Simulation summary

compound; system; theory; remark; ¹⁷O NMR quadrupolar coupling parameter C_Q [MHz]
amorphous InGaZnO4 (cooled at 3 K/ps); "O atom (bonded to 2 Ga and 1 Zn; 2.31 Å from the defect) at an O vacancy (charge 0; the missing O was bonded to 2 Ga and 1 Zn; nearest metals Ga at 1.4 Å, Zn at 1.4 Å, Ga at 2.1 Å, Zn at 3.5 Å and Zn at 3.6 Å)"; HSE06 on r2SCAN geometries; "such values missed their lab check; a learned potential made the glass"; -6.36